DFT-r2SCAN predicts that the 193Ir Mössbauer parameters of trigonal barium iridium silicide (Ba2IrSi) (P-3m1) has a quadrupole splitting (QS) at the Ir site of -4.31 mm/s, an electric field gradient (EFG) Vzz at iridium nuclei of -28.0 ×10²¹ V/m² and a ηQ(Ir) of 0.00.
DFT-r2SCAN gives the 197Au Mössbauer parameters of orthorhombic strontium gold germanide (Sr5Au2Ge2) (Cmce) a quadrupole splitting (QS) at the Au site of -1.10 mm/s, an electric field gradient (EFG) Vzz at gold nuclei of -10.3 ×10²¹ V/m² and a ηQ(Au) of 0.24.
DFT-r2SCAN gives the 197Au Mössbauer parameters of hexagonal vanadium gold gallium carbide (V4AuGaC2) (P-6m2) a quadrupole splitting (QS) at the Au site of -2.08 mm/s, an electric field gradient (EFG) Vzz at gold nuclei of -19.6 ×10²¹ V/m² and a ηQ(Au) of 0.00.
DFT-r2SCAN predicts that the 197Au Mössbauer parameters of tetragonal barium copper gold phosphide (BaCuAuP) (P4/nmm) has a quadrupole splitting (QS) at the Au site of 4.49 mm/s, an electric field gradient (EFG) Vzz at gold nuclei of 42.3 ×10²¹ V/m² and a ηQ(Au) of 0.00.
DFT-r2SCAN predicts that the 193Ir Mössbauer parameters of tetragonal yttrium ruthenium iridium germanide (YRuIrGe2) (I-4m2) has a quadrupole splitting (QS) at the Ir site of 1.24 mm/s, an electric field gradient (EFG) Vzz at iridium nuclei of 8.04 ×10²¹ V/m² and a ηQ(Ir) of 0.00.
DFT-r2SCAN gives the 197Au Mössbauer spectrum of Sc3Ag3Au2 (P-62m) a quadrupole splitting (QS) at the Au site of 2.16 mm/s, an electric field gradient (EFG) Vzz at gold nuclei of 20.4 ×10²¹ V/m² and a ηQ(Au) of 0.00.
DFT-r2SCAN gives the 197Au Mössbauer parameters of tetragonal Co-Au-Al compound CoAuAl2 (P4/mmm) a quadrupole splitting (QS) at the Au site of -1.29 mm/s, an electric field gradient (EFG) Vzz at gold nuclei of -12.2 ×10²¹ V/m² and a ηQ(Au) of 0.01.
r2SCAN+rVV10 predicts that the 193Ir Mössbauer parameters of monoclinic palladium iridium selenide (Pd2IrSe6) (C2/m) has a quadrupole splitting (QS) at the Ir site of 1.86 mm/s, an electric field gradient (EFG) Vzz at iridium nuclei of 12.0 ×10²¹ V/m² and a ηQ(Ir) of 0.22.
DFT-r2SCAN gives the 193Ir Mössbauer parameters of rhombohedral sodium iridium oxide (Na6IrO6) (R-3) a quadrupole splitting (QS) at the Ir site of 0.00 mm/s, an electric field gradient (EFG) Vzz at iridium nuclei of 0.026 ×10²¹ V/m² and a ηQ(Ir) of 0.00.
DFT-r2SCAN predicts that the 193Ir Mössbauer spectrum of Mg8Ir2Ga (C2/m) has a quadrupole splitting (QS) at the Ir site of -1.10 mm/s, an electric field gradient (EFG) Vzz at iridium nuclei of -7.12 ×10²¹ V/m² and a ηQ(Ir) of 0.08.
DFT-r2SCAN predicts that the 193Ir Mössbauer parameters of tetragonal yttrium rhodium iridium germanide (Y2Rh3IrGe4) (P-4m2) has a quadrupole splitting (QS) at the Ir site of -0.47 mm/s, an electric field gradient (EFG) Vzz at iridium nuclei of -3.03 ×10²¹ V/m² and a ηQ(Ir) of 0.00.
DFT-r2SCAN predicts that the 197Au Mössbauer parameters of tetragonal Sr-Mg-Au-Sn compound SrMgAuSn2 (I-4m2) has a quadrupole splitting (QS) at the Au site of -0.52 mm/s, an electric field gradient (EFG) Vzz at gold nuclei of -4.92 ×10²¹ V/m² and a ηQ(Au) of 0.00.